Computed values

At the r2SCAN+U, with Pr³⁺ and U = 5 eV level, Pr2CaTe4 (space group I-42d) (U: 5, valence: 3) shows an Eg (r2SCAN+U, 4f electrons included) of 1.31 eV.